KC8 in Fddd by r2SCAN+rVV10 => elastic shear modulus 80 GPa, Young modulus 194 GPa